## (11-20)-oriented AlBN2 surface in P3m1, 7.1-Å-thick slab
HSE06@PBE results
theoretical band gap: 3.7 eV

## (100)-oriented PdAu3 surface in C2/m, 9.4-Å-thick slab
GGA-PBE results
theoretical band gap: 0.0 eV